ZrSiCSn in P3m1 by MACE-MPA-0 (machine-learned potential) → volume 17.2 Å^3/atom